Calculated properties

Crystal; System; Functional; Remark; Energy relative to the bulk cubic (fluorite, Fm-3m) phase and free H2O at 0 K [meV per cation]
unsupported 5-cation-layer slab model of the (111) surface of cubic fluorite CeO₂ (Fm-3m); with 7 H2O taken up on each face per 51 Å² cell; r²SCAN+rVV10; not checked against measurements; -238.1